{"compound": "the reaction cyclo[CCHCHCHCH]* → CHCHCHCHC* on Ni/Si-terminated NiSi(010) (axes b < a < c)", "method": "harmonic transition-state theory on RPBE//rev-vdW-DF2", "log10(kf/s⁻¹) at 200 °C": -3.9, "log10(kf/s⁻¹) at 300 °C": -1.1, "log10(kf/s⁻¹) at 400 °C": 0.9}
{"compound": "dissociation of adsorbed SiHF₂ into adsorbed SiF₂ and H on Mo(110)", "method": "harmonic transition-state theory on r²SCAN+rVV10//rev-vdW-DF2", "remark": "the same calculation in rev-vdW-DF2 missed its lab check on barriers", "log10(kf/s⁻¹) at 200 °C": 12.8, "log10(kf/s⁻¹) at 300 °C": 12.9, "log10(kf/s⁻¹) at 400 °C": 13.0, "log10 of the reverse rate constant in s⁻¹ at 300 °C, per site at unit coverages": 11.4}
{"compound": "reaction Al(Me-amd)(CH3)2* → Al(CH3)2* + Me-amd* on Ru(10-11)", "system": "Me-amd: N,N'-dimethylacetamidinate", "method": "harmonic transition-state theory on r²SCAN+rVV10//rev-vdW-DF2", "remark": "the same calculation in rev-vdW-DF2 missed its lab check on barriers", "log10(kf/s⁻¹) at 200 °C": 8.3, "log10(kf/s⁻¹) at 300 °C": 9.2, "log10(kf/s⁻¹) at 400 °C": 9.8, "log10 of the reverse rate constant in s⁻¹ at 300 °C, per site at unit coverages": 5.6, "log10 of the reactive sticking probability at 300 °C": 0.0}
{"compound": "scission of surface-bound CH₂CH into surface-bound CH₂ and CH on Rh(111)", "method": "harmonic transition-state theory on r²SCAN+rVV10//rev-vdW-DF2", "remark": "the same calculation in rev-vdW-DF2 missed its lab check on barriers; the slab's lower magnetic state isn't used", "log10(kf/s⁻¹) at 200 °C": 3.6, "log10(kf/s⁻¹) at 300 °C": 5.3, "log10(kf/s⁻¹) at 400 °C": 6.4, "log10 of the reverse rate constant in s⁻¹ at 300 °C, per site at unit coverages": 1.2}
{"compound": "CHNH* → CH* + NH* on N/Ti-terminated TiN(100)", "method": "harmonic transition-state theory on optB88-vdW//rev-vdW-DF2", "remark": "the same calculation in rev-vdW-DF2 missed its lab check on barriers", "log10(kf/s⁻¹) at 200 °C": -5.2, "log10(kf/s⁻¹) at 300 °C": -2.0, "log10(kf/s⁻¹) at 400 °C": 0.2, "log10 of the reverse rate constant in s⁻¹ at 300 °C, per site at unit coverages": 7.2}
{"compound": "AlH(CH₃)₂(a) → Al(CH₃)₂(a) + H(a) on the Al-terminated (001) face of θ-CuAl₂", "method": "harmonic transition-state theory on RPBE//rev-vdW-DF2", "log10(kf/s⁻¹) at 200 °C": 7.1, "log10(kf/s⁻¹) at 300 °C": 8.1, "log10(kf/s⁻¹) at 400 °C": 8.8, "log10 of the reverse rate constant in s⁻¹ at 300 °C, per site at unit coverages": 13.1, "log10 of the reactive sticking probability at 300 °C": -1.1}
{"compound": "reaction Ni(iPr-amd)* → Ni* + iPr-amd* on Ni-terminated δ-Ni2Si(100) (axes b < a < c)", "system": "iPr-amd: N,N'-diisopropylacetamidinate", "method": "harmonic transition-state theory on optB88-vdW//rev-vdW-DF2", "remark": "the same calculation in rev-vdW-DF2 missed its lab check on barriers", "log10(kf/s⁻¹) at 200 °C": 7.4, "log10(kf/s⁻¹) at 300 °C": 8.4, "log10(kf/s⁻¹) at 400 °C": 9.1, "log10 of the reverse rate constant in s⁻¹ at 300 °C, per site at unit coverages": 7.8}
{"compound": "elementary step BH₂OC(CF₃)(CHC(CF₃)(O))* → BHOC(CF₃)(CHC(CF₃)(O))* + H* over the Ir(111) slab", "method": "harmonic transition-state theory on RPBE//rev-vdW-DF2", "remark": "a bond is so stretched that an adsorbate may be little more than its pieces; the saddle has no imaginary mode on a rigid slab; the barrier may be too low, as DFT didn't follow the whole path; the barrier may be far too high, as the path may not begin at the reactant's lowest pose; the reactant is unbound in this method, so this means little", "log10(kf/s⁻¹) at 200 °C": 9.1, "log10(kf/s⁻¹) at 300 °C": 9.7, "log10(kf/s⁻¹) at 400 °C": 10.1}